DFT results

When a surface Hf atom (bonded to 6 O, and to Cl of the adsorbate; 1.8 Å below the adsorbate-free surface's top heavy atom) beside the adsorbed product of the step O-H* + VOCl3 → O-VOCl2* + HCl on hydroxylated monoclinic HfO2(-111), with 2.3 terminal OH and 2.3 bridging OH per nm² (coverage 0.76 per nm²) is calculated with PBEsol ΔSCF on r2SCAN+rVV10 geometries (remark: its lab check passed, but had no case like this; the product may have lower forms; less sure for a transition metal in a compound), the Hf 4f7/2 CLS relative to the substrate component is 0.07 eV.